Simulation summary

| Formula | Space group | System | Method | Remark | Result |
|---|---|---|---|---|---|
| Cu₂SiSe₃(100) surface | Imm2 | 11.7 Å film | r2SCAN meta-GGA | - | mean distance to the nearest neighbour 2.304 Å; distance between the film's outermost nuclei 10.39 Å; shortest distance between two atoms 2.227 Å |
| Sc₃ZnN(110) surface | Cmcm | 9.4 Å film | r2SCAN meta-GGA | - | mean distance to the nearest neighbour 2.280 Å; distance between the film's outermost nuclei 8.305 Å; shortest distance between two atoms 2.052 Å |
| Ba2TiMnSe6 | P-3m1 | (10-10) surface, 6.0 Å film | DFT (PBEsol) | not the ground state | mean distance to the nearest neighbour 2.615 Å; distance between the film's outermost nuclei 3.983 Å; shortest distance between two atoms 2.436 Å |
| HfPdAgIn(110) surface | F-43m | 9.3 Å film | r2SCAN meta-GGA | - | mean distance to the nearest neighbour 2.763 Å; distance between the film's outermost nuclei 7.913 Å; shortest distance between two atoms 2.685 Å |
| Ag₂HgGeSeTe₃(010) surface | Cm | 8.9 Å film | r2SCAN meta-GGA | - | mean distance to the nearest neighbour 2.569 Å; distance between the film's outermost nuclei 8.810 Å; shortest distance between two atoms 2.402 Å |
| thorium monoantimonide | - | (110) film, about 11 Å thick, with Ce for the outermost Th | DFT (PBEsol) | - | mean distance to the nearest neighbour 3.236 Å; height between the outermost atoms 8.304 Å; distance from a replaced site to the nearest atom of the rest of the film 3.179 Å |
| Ta₂WTiC₄(100) surface | I-4m2 | 11.0 Å film | r2SCAN meta-GGA | - | mean distance to the nearest neighbour 2.133 Å; distance between the film's outermost nuclei 9.006 Å; shortest distance between two atoms 2.031 Å |
| pyrite-type magnesium ditelluride(110) surface | - | 12.4 Å film | r2SCAN meta-GGA | - | mean distance to the nearest neighbour 2.809 Å; distance between the film's outermost nuclei 12.48 Å; shortest distance between two atoms 2.759 Å |
| Ta₅WC₆(110) surface | C2/m | 8.9 Å film | r2SCAN meta-GGA | - | mean distance to the nearest neighbour 2.075 Å; distance between the film's outermost nuclei 8.047 Å; shortest distance between two atoms 1.982 Å |
| Pt5Ni4 | - | (001) film, about 8 Å thick ({210} on the underlying cubic axes), with Cu for the outermost Ni | DFT (PBEsol) | - | mean distance to the nearest neighbour 2.552 Å; height between the outermost atoms 6.441 Å; distance from a replaced site to the nearest atom of the rest of the film 2.536 Å |
| Mn3Si | Fm-3m | (110) surface, 7.9 Å film | DFT (PBEsol) | - | mean distance to the nearest neighbour 2.383 Å; distance between the film's outermost nuclei 6.050 Å; shortest distance between two atoms 2.354 Å |
| ScAg₂Zn(110) surface | P4mm | 7.0 Å film | r2SCAN meta-GGA | - | mean distance to the nearest neighbour 2.763 Å; distance between the film's outermost nuclei 4.891 Å; shortest distance between two atoms 2.669 Å |